DFT results

Compound & Symmetry & Functional & Rigidity modulus [GPa] & E [GPa] \\
\hline
Mo2S3 & P21/m & DFT (PBEsol) & 72 & 180 \\